First-principles data

Calculations on Ni(CO)4 adsorbed on Ni/Si-terminated NiSi(111) precovered with 2.6 Si per nm² (1.16 nm² cell) with rev-vdW-DF2 yield a nickel–carbon bond length in the adsorbate of 1.81 Å and a carbon–oxygen bond length in the adsorbate of 1.15 Å.